| crystal | symmetry | system | method | remark | result |
|---|---|---|---|---|---|
| Ba2Al2S5 (010) | No. 15 | terminated by S over 2 S, from the bulk band edges | HSE06 | - | valence band maximum below the vacuum level 6.36 eV |
| Mg5ZnO6 | No. 12 | Mg vacancy (V_Mg), site 4g at 0 0.33 0, in the growth that favours it most | r2SCAN with HSE06 band edges | further charges may be stable | defect formation energy at mid-gap 0.64 eV |
| β-Si3N4 | - | diffusion of interstitial O, q=-2 | HSE06 | this method missed its lab check | diffusion barrier along [0 0 1] 0.57 eV |
| 2H-MoS2 | No. 194 | S vacancy (V_S) | HSE06 | - | ε(-1/0) − Ev 0.78 eV; Ec − ε(-1/0) 0.66 eV; ε(-2/-1) − Ev 1.41 eV; Ec − ε(-2/-1) 0.02 eV |
| monoclinic ZrO2 | No. 14 | Ti-N pair (Ti_Zr–N_O) | PBE0 | the host may rearrange around N_O(+3) | binding energy Eb (positive = bound) for N_O^{+3} + Ti_Zr^{0} ⇌ (N_O-Ti_Zr)^{+3} 1.30 eV |
| TlFe2S2 | Cmcm | (041) surface, ending in half a plane of Tl over S | r2SCAN | - | electron work function 3.84 eV |
| Ca3ZnCoO6 | C2/c | Ca and Zn on each other's sites, charge: 0 | r2SCAN+U | - | energy required to interchange two atoms on nearby lattice sites 1.73 eV |
| Sr2Rh4GaSb3 | P-4m2 | (101) surface, ending in half a plane of Sr over RhSb and, on the other side, ending in half a plane of Sr over RhGa | r2SCAN | - | average surface energy 0.99 J m-2; directionally averaged mean tensile surface stress f 1.3 N/m |
| CaCu4P2 (211) | No. 136 | terminated by Cu over CuP | r2SCAN | - | electron work function 4.09 eV |
| rocksalt MgO | - | vacancy-Sc pair (V_O–Sc_Mg) | r2SCAN | - | ε(+2/+3) − Ev 1.11 eV; ε(+1/+2) − Ev 2.46 eV; ε(0/+1) − Ev 4.92 eV |
| low quartz (SiO2) | - | H-vacancy pair (H_i–V_Si) | HSE06 | v_Si–H_i(-1) may not be converged | ε(-1/0) − Ev 3.39 eV; Ec − ε(-1/0) 4.39 eV; ε(-2/-1) − Ev 4.41 eV; Ec − ε(-2/-1) 3.37 eV |
| zinc-blende AlAs | F-43m | C on As's site | HSE06 | - | magnetic moment (q = -1) 0 μ_B |
| Au3In (010) | No. 59 | terminated by AuIn over 2 Au | r2SCAN | - | electron work function 4.32 eV |
| L21 ScCu2Ga (111) | - | terminated by Sc over Cu | r2SCAN | - | electron work function 2.81 eV |
| Pt5InP | No. 123 | - | r2SCAN | - | formation enthalpy -0.51 eV atom⁻¹ |
| titanite-type CaGe2O5 | No. 15 | antisite Ca on the Ge sublattice (Ca_Ge), site 4a at 0 0 0 | r2SCAN with HSE06 band edges | - | ε(-2/-1) − Ev 2.00 eV; Ec − ε(-2/-1) 2.63 eV |
| TaMnP (112) | No. 62 | terminated by MnP2 over Ta | r2SCAN | - | direction-averaged surface stress (tensile positive) 1.3 N/m |
| CaNi2P2 (101) | No. 139 | terminated by P over Ni | r2SCAN | - | electron work function 4.77 eV |
| Y2Hf2O5Se2 | No. 139 | Zr on the Y site (Zr_Y), in the growth that favours it most | r2SCAN with HSE06 band edges | - | defect formation energy at mid-gap 0.86 eV |
| Pb2(SO4)F2 | No. 15 | O vacancy (V_O), site 8f at -0.01 0.26 0.61, in the growth that favours it most | r2SCAN with HSE06 band edges | further charges may be stable | defect formation energy at mid-gap 0.74 eV |
| o-HfO2 | No. 29 | Ta-Al pair (Ta_Hf–Al_Hf) | HSE06 | some electrons of Al_Hf–Ta_Hf(-4) may be the host's own; Al_Hf–Ta_Hf(-4) may not be converged; some electrons of Al_Hf–Ta_Hf(-5) may be the host's own; Al_Hf–Ta_Hf(-5) may not be converged | ε(-5/-4) − Ev 5.66 eV; Ec − ε(-5/-4) 0.42 eV |
| YAg2GaS4 | P1 | Ga vacancy, site 1a at 0.43 0.55 0.52 | r2SCAN with HSE06 band edges | further charges may be stable | ε(-1/+1) − Ev 0.23 eV; Ec − ε(-1/+1) 1.53 eV; ε(-2/-1) − Ev 0.80 eV; Ec − ε(-2/-1) 0.95 eV; ε(-3/-2) − Ev 0.98 eV; Ec − ε(-3/-2) 0.78 eV |
| Ag2CdSiTe4 | I-42m | F on Te's site, in the growth that favours it most | r2SCAN+rVV10 with HSE06 band edges | further charges may be stable | charge-state +1 formation energy (EF at the VB maximum) 1.22 eV; charge-state -1 formation energy (EF at the VB maximum) 3.15 eV |
| Ba6Os2ON6 (01-12) | No. 148 | terminated by half a layer of Ba over O and, on the other side, terminated by half a layer of Ba over 2 N | r2SCAN | - | average surface energy 0.65 J m-2; directionally averaged mean tensile surface stress f -0.1 N/m |